Simulation summary

V_O + H near the interface of o-Hf₀.₅Zr₀.₅O₂(100) on amorphous SiO₂, offset 1.8 Å from interface no. 2 toward the interior of the orthorhombic Hf₀.₅Zr₀.₅O₂
functional: r2SCAN meta-GGA
remark: one site in one model; not checked against measurements
binding energy (positive if bound) relative to interstitial H 6.2 Å into the orthorhombic Hf0.5Zr0.5O2 (Fermi level at the CBM of orthorhombic Hf0.5Zr0.5O2): 0.09 eV